HISS predicts that a Se_O center in monoclinic hafnium dioxide (O site with 3 Hf ligands, mean bond length 2.08 Å, net spin moment 0 μB when the charge is 0 and 1 μB when it is -1) (remark: such barriers missed their lab check, and real ones can be far lower) has a classical barrier for electron capture at charge state 0 (configuration-coordinate diagram) of 0.08 eV.